With DFT-PBEsol, we obtain for Zn₂AlGa₃Se₈ (R3̄m) a bulk modulus of 71 GPa.